r2SCANh predicts that SrLa2Mg3Sb2O12 (P1) has a volume per atom of 12.2 Å^3/atom.